Simulation summary

- bare Cu(111), (cyclopentadienyl)tris(dimethylamido)hafnium adsorbed on a full inhibitor layer of CF3COOH (bound by CF3COOH → C2O2F3* + ½ H2; 6.1 per nm²), less one molecule per cell,, 1.48 nm² cell, gas at 10 Pa: transition-state theory on optB88-vdW//r²SCAN+rVV10 (remark: not checked against measurements; the adsorbed precursor is ionized, so this holds only at about one per cell; with estimated vibrations) log10 of the fractional coverage of physisorbed or chemisorbed intact molecules in equilibrium with the gas at 250 °C, not counting reactions -3.5
- gas-phase dissociative ionization e⁻ + HfCpBr → HfBr + Cp⁺ + 2 e⁻: PBE0-D3(BJ)//ωB97X-D3(BJ) (remark: not checked against measurements; a ground state's spin is unsure) thermochemical threshold at 0 K 12.99 eV
- ZrO₂, tetragonal, S.G. P42/nmc, 6.25% of cation sites occupied by Ge, in-plane lattice fixed to the polar phase's (001) plane at +2% biaxial strain, most stable orientation of this phase, one Zr₃₀Ge₂O₆₄ special quasirandom structure: DFT (PBEsol) (remark: the same calculation in r2SCAN+rVV10 missed its lab check; the tetragonal cell is distorted, and is tetragonal only on average) mean static dielectric constant at fixed strain 23.1, zero-frequency out-of-plane permittivity, strain-clamped, with in-plane fourfold axis 26.4, smallest principal component of the clamped static dielectric tensor 18.4, intermediate principal static dielectric constant at constant strain 24.5, maximum principal static dielectric constant, strain-clamped 26.4
- amorphous SiO₂ film surface with an areal OH density of 4.1/nm², reaction O-H* + Hf(MeCp)2Me2 → O-Hf(MeCp)2Me* + CH4 (Hf(MeCp)2Me2 = dimethylbis(methylcyclopentadienyl)hafnium) at a full inhibitor layer of acetic acid (bound by AcOH + OH* → C2H3O2* + H2O; 3.4 per nm²), 1.45 nm² supercell: r²SCAN+rVV10 (remark: one patch of a glass that a learned potential made; the slab has a lower form) transition-state Bader charge of the reacting O atom -1.52 e, transition-state Bader charge of the reacting H atom 0.51 e, transition-state Bader charge of the reacting Hf atom 2.24 e, transition-state Bader charge of the reacting C atom -0.49 e